First-principles data

With r2SCAN+D3(BJ), we obtain for monoclinic BiS$_{2}$ (C2/m, no. 12) (+1.6% axial strain in the [001] direction) a first-shell Bi bond distance (max.) of 3.435 Å and an average transverse strain of -0.210 %.

Calculations on orthorhombic Cu$_{3}$In$_{2}$Bi (Amm2, no. 38) (pressurized to 5 GPa) with DFT-r2SCAN yield a first-shell Bi bond distance (max.) of 2.996 Å and a relative volume change of -6.979 %.

With DFT-r2SCAN, we obtain for ScBi3Ru2O9 (C2/m) (at 10 GPa) a first-shell Bi bond distance (max.) of 3.005 Å and a relative volume change of -5.773 %.

With HSE06+D3, we obtain for BiN2F5 (Immm) (+1.5% biaxial strain in the (100) plane) a first-shell Bi bond distance (max.) of 2.134 Å and an out-of-plane strain normal to (100) of -0.080 %.